Formula	Symmetry	Method	Remark	Result
Pt-Co-Ni compound Pt3Co3Ni4	P3m1	MACE-MPA-0 (machine-learned potential)	-	modulus of rigidity (Hill average) 66.38 GPa; Young's modulus E in the Hill approximation 180.7 GPa; elastic constant C11 370.6 GPa; elastic constant C12 178.3 GPa; elastic constant C13 137.7 GPa; elastic constant C33 315.4 GPa
Li-Lu-Ni-Pb compound LiLuNiPb	F-43m	PET-OMat-S (machine-learned potential)	-	modulus of rigidity (Hill average) 48.74 GPa; Young's modulus E in the Hill approximation 120.9 GPa; elastic constant C11 126.0 GPa; elastic constant C12 53.63 GPa; elastic constant C44 59.50 GPa; Poisson's ratio νH in the Hill approximation 0.241
MgCu5S3Te3	P3m1	MACE-MPA-0 (machine-learned potential)	-	modulus of rigidity (Hill average) 9.58 GPa; Young's modulus E in the Hill approximation 27.10 GPa; elastic constant C11 63.63 GPa; elastic constant C12 49.28 GPa; elastic constant C13 39.84 GPa; elastic constant C33 87.83 GPa
HfTi2Cr2N5	R-3m	PET-OMat-S (machine-learned potential)	not the ground state	modulus of rigidity (Hill average) 144.9 GPa; Young's modulus E in the Hill approximation 358.2 GPa; elastic constant C11 450.6 GPa; elastic constant C12 145.3 GPa; elastic constant C13 135.1 GPa; elastic constant C33 328.6 GPa
Cu2HgSiS2Se2	Fmm2	PET-OMat-S+D3(BJ) (machine-learned potential)	-	modulus of rigidity (Hill average) 22.48 GPa; Young's modulus E in the Hill approximation 61.18 GPa; Poisson's ratio νH in the Hill approximation 0.361; polycrystalline longitudinal elastic wave velocity vl 4.198 km s⁻¹; polycrystalline shear wave velocity 1.960 km s⁻¹; Debye temperature derived from elastic moduli 240.1 K
Hg3CdS2Se2	Cmm2	PBEsol	-	modulus of rigidity (Hill average) 14.82 GPa; Young's modulus E in the Hill approximation 40.83 GPa; Poisson's ratio νH in the Hill approximation 0.378; polycrystalline longitudinal elastic wave velocity vl 3.241 km s⁻¹; polycrystalline shear wave velocity 1.436 km s⁻¹; Debye temperature derived from elastic moduli 160.7 K
Nb3Ni4	I4/mmm	MACE-MPA-0 (machine-learned potential)	-	modulus of rigidity (Hill average) 56.82 GPa; Young's modulus E in the Hill approximation 152.3 GPa; elastic constant C11 182.2 GPa; elastic constant C12 151.4 GPa; elastic constant C13 124.9 GPa; elastic constant C33 279.5 GPa
HfZr2TiN4	C2	MACE-MPA-0 (machine-learned potential)	-	modulus of rigidity (Hill average) 132.4 GPa; Young's modulus E in the Hill approximation 340.0 GPa; highest Γ-point phonon frequency of the simulation cell 544.2 cm⁻¹; ΔE vs. Pmmm order -9.545 meV atom⁻¹; Poisson's ratio νH in the Hill approximation 0.284; polycrystalline longitudinal elastic wave velocity vl 7.245 km s⁻¹